formula & space group & method & result & measured \\
\hline
Mg2Nb2VO8 & C2/c & HSE06, on the structure from r2SCAN+U & electronic permittivity 4.57 & - \\
magnesium zirconate (MgZrO$_{3}$) & R3c, no. 161 & r2SCAN & electronic permittivity 4.02; lowest optical vibration at Γ 199 cm⁻¹; highest vibration at Γ, with the longitudinal shift 757 cm⁻¹; mean frequency of the polar vibrations 286 cm⁻¹ & - \\
Mg$_{8}$Mn$_{3}$O$_{11}$ & R-3m, no. 166 & HSE06, on the structure from r2SCAN+U & electronic permittivity 3.38 & - \\
Ti$_{3}$Sn$_{7}$O$_{20}$ & Cmmm, no. 65 & r2SCAN & electronic permittivity 4.80; lowest optical vibration at Γ 76 cm⁻¹; highest vibration at Γ, with the longitudinal shift 772 cm⁻¹; mean frequency of the polar vibrations 265 cm⁻¹ & - \\
Fe$_{15}$O$_{16}$ & P1, no. 1 & HSE06, on the structure from r2SCAN+U & electronic permittivity 5.61 & - \\
Al(IO3)3 & P63 & r2SCAN & electronic permittivity 3.77; lowest optical vibration at Γ 77 cm⁻¹; highest vibration at Γ, with the longitudinal shift 843 cm⁻¹; mean frequency of the polar vibrations 306 cm⁻¹ & - \\
ZrVO$_{4}$ & P2/c, no. 13 & HSE06, on the structure from r2SCAN+U & electronic permittivity 5.53 & - \\
BiGa2S4 & P4/nnc & HSEsol & electronic permittivity 6.42; lowest optical vibration at Γ 33 cm⁻¹; highest vibration at Γ, with the longitudinal shift 411 cm⁻¹ & - \\
Ga$_{3}$AlO$_{6}$ & R-3, no. 148 & r2SCANh & electronic permittivity 3.61; lowest optical vibration at Γ 146 cm⁻¹; highest vibration at Γ, with the longitudinal shift 775 cm⁻¹ & - \\
AlGeO$_{3}$ & P-31m, no. 162 & r2SCAN & electronic permittivity 3.30; lowest optical vibration at Γ 202 cm⁻¹; highest vibration at Γ, with the longitudinal shift 855 cm⁻¹; mean frequency of the polar vibrations 345 cm⁻¹ & - \\
iron(II) pyrophosphate (Fe$_{2}$P$_{2}$O$_{7}$) & P-1, no. 2 & HSE06, on the structure from r2SCAN+U & electronic permittivity 2.99 & - \\
1:2 ordered perovskite barium magnesium tantalate & - & r2SCAN & electronic permittivity 4.26; lowest optical vibration at Γ 100 cm⁻¹; highest vibration at Γ, with the longitudinal shift 812 cm⁻¹ & - \\
K3MnO3 & P21/c & HSE06, on the structure from r2SCAN & electronic permittivity 2.88 & - \\
langasite-type STGS & - & r2SCANh & electronic permittivity 3.12; lowest optical vibration at Γ 64 cm⁻¹; highest vibration at Γ, with the longitudinal shift 1048 cm⁻¹ & - \\
Ge$_{3}$SiO$_{8}$ & P3$_{2}$21, no. 154 & r2SCANh & electronic permittivity 2.69; lowest optical vibration at Γ 58 cm⁻¹; highest vibration at Γ, with the longitudinal shift 1108 cm⁻¹ & - \\
Sn$_{2}$MoO$_{6}$ & P4$_{2}$/mnm, no. 136 & HSE06 & electronic permittivity 4.68; lowest optical vibration at Γ -45 cm⁻¹; highest vibration at Γ, with the longitudinal shift 775 cm⁻¹ & - \\
CuAlSiO4 & R3c & r2SCAN & electronic permittivity 2.39; lowest optical vibration at Γ 72 cm⁻¹; highest vibration at Γ, with the longitudinal shift 1129 cm⁻¹; mean frequency of the polar vibrations 277 cm⁻¹ & - \\
Ga$_{2}$Si$_{2}$O$_{7}$ & P2$_{1}$/c, no. 14 & r2SCAN & electronic permittivity 3.04; lowest optical vibration 101 cm⁻¹; highest vibration at Γ, with the longitudinal shift 1235 cm⁻¹ & - \\
NbO(AsO4) & Cc & r2SCAN & electronic permittivity 3.85; lowest optical vibration at Γ 72 cm⁻¹; highest vibration at Γ, with the longitudinal shift 1011 cm⁻¹; mean frequency of the polar vibrations 264 cm⁻¹ & - \\
BiScO$_{4}$ & P2/c, no. 13 & HSE06 & electronic permittivity 4.70; lowest optical vibration at Γ 120 cm⁻¹; highest vibration at Γ, with the longitudinal shift 722 cm⁻¹ & - \\
AgAlO2 & Pna21 & HSE06 & electronic permittivity 3.52; lowest optical vibration at Γ 50 cm⁻¹; highest vibration at Γ, with the longitudinal shift 907 cm⁻¹ & - \\
lithium ditungstate (Li$_{2}$W$_{2}$O$_{7}$) & P-1, no. 2 & HSE06 & electronic permittivity 3.29; lowest optical vibration at Γ 69 cm⁻¹; highest vibration at Γ, with the longitudinal shift 1030 cm⁻¹ & - \\
gamma-Bi$_{2}$MoO$_{6}$ & - & r2SCANh & electronic permittivity 5.48; lowest optical vibration at Γ 37 cm⁻¹; highest vibration at Γ, with the longitudinal shift 973 cm⁻¹ & - \\
Rb$_{3}$YF$_{6}$ & P2$_{1}$/c, no. 14 & r2SCAN0 & electronic permittivity 1.92; lowest optical vibration at Γ 34 cm⁻¹; highest vibration at Γ, with the longitudinal shift 469 cm⁻¹ & - \\
TaNbO$_{4}$ & C2/m, no. 12 & HSE06 & electronic permittivity 6.37; lowest optical vibration at Γ 102 cm⁻¹; highest vibration at Γ, with the longitudinal shift 988 cm⁻¹ & - \\
lithium aluminum telluride (LiAlTe$_{2}$) & I-42d, no. 122 & r2SCANh & electronic permittivity 5.40; lowest optical vibration at Γ 55 cm⁻¹; highest vibration at Γ, with the longitudinal shift 356 cm⁻¹ & - \\
Ba$_{2}$AsCl & R-3m, no. 166 & HSEsol & electronic permittivity 5.23; lowest optical vibration at Γ 75 cm⁻¹; highest vibration at Γ, with the longitudinal shift 185 cm⁻¹ & - \\
zircon-type ZrSiO$_{4}$ & - & HSE06 & electronic permittivity 3.68; lowest optical vibration at Γ 146 cm⁻¹; highest vibration at Γ, with the longitudinal shift 1111 cm⁻¹ & electronic permittivity = 3.84 (zircon, at optical frequencies, approximate) \\
beta-NaFeO2-type magnesium tin nitride & - & r2SCAN & electronic permittivity 5.51; lowest optical vibration at Γ 112 cm⁻¹; highest vibration at Γ, with the longitudinal shift 720 cm⁻¹; mean frequency of the polar vibrations 501 cm⁻¹ & - \\
plagionite (Pb$_{5}$Sb$_{8}$S$_{17}$) & - & r2SCAN & electronic permittivity 10.07 & - \\
ZnInAsTe & R3m & HSEsol & electronic permittivity 9.51; lowest optical vibration at Γ 44 cm⁻¹; highest vibration at Γ, with the longitudinal shift 247 cm⁻¹ & - \\
B4 magnesium selenide & - & r2SCAN & electronic permittivity 4.24 & MgSe (rock-salt, Fm-3m): electronic permittivity = 5.95 \\